Computed values

compound  system  theory  result
product complex of the gas-phase ligand exchange RuF5 + SiH3N(CH3)2 → Ru(N(CH3)2)F4 + SiH3F  spin-3/2 state  ωB97X-D3(BJ)  d(Ru–F) for the bond broken by the reaction 2.15 Å; MBO(Ru–F) for the bond broken during the reaction 0.24; d(Si–N) for the bond broken by the reaction 4.75 Å; MBO(Si–N) for the bond broken during the reaction 0.00; d(Ru–N) for the bond formed by the reaction 2.00 Å; Mayer bond index of the Ru-N bond that the reaction creates 0.71
gas-phase proton-transfer reaction RuOF4 + HCOOH → RuO(HCOO)F3 + HF  -  ωB97X-D3(BJ)  Ru–F interatomic distance for the bond that reacts in the first reactant 1.83 Å; MBO(Ru–F) for the reacting bond in the first reactant 0.83; Hirshfeld charge q_Ru in reactant 1 1.00 e; internuclear distance of the reacting H–O bond in the second reactant 0.97 Å; BO_Mayer(H–O) of the reacting bond in reactant 2 0.95